Computed values

O vacancy with added NH near the interface of amorphous SiO<sub>2</sub> on amorphous InGaZnO<sub>4</sub>, at a depth of 2.2 Å in amorphous InGaZnO<sub>4</sub> from interface 1 by TASK (remark: one site in one model; a metastable level in HSE06; the glass itself may hold the carrier; the passivant doesn't stay bonded at the defect; the defect moves or rebonds away from this site; includes a wider rearrangement of the stack; the same calculation in HSE06 missed its lab check) => transition level above valence band of amorphous InGaZnO4 (+3/+2) 0.87 eV
Ga vacancy with added 2 H near the interface of amorphous Al<sub>2</sub>O<sub>3</sub> on amorphous InGaZnO<sub>4</sub>, at a depth of 2.2 Å in amorphous InGaZnO<sub>4</sub> from interface 1 by HISS (remark: one site in one model; a metastable level in HSE06; the glass itself may hold the carrier; the passivant doesn't stay bonded at the defect; includes a wider rearrangement of the stack; an unsure charge correction; a broken-symmetry spin state; the same calculation in HSE06 missed its lab check) => transition level above valence band of amorphous InGaZnO4 (+5/+4) 3.22 eV
oxygen-vacancy–sulfur complex near the interface of an amorphous HfO<sub>2</sub> film on amorphous InGaZnO<sub>4</sub>, at a depth of 0.0 Å in amorphous HfO<sub>2</sub> from interface 1 by HISS (remark: one site in one model; a metastable level in HSE06; the glass itself may hold the carrier; includes a wider rearrangement of the stack; the same calculation in HSE06 missed its lab check) => transition level above valence band of amorphous InGaZnO4 (+2/+1) 2.68 eV, transition level above valence band of amorphous InGaZnO4 (+1/0) 2.58 eV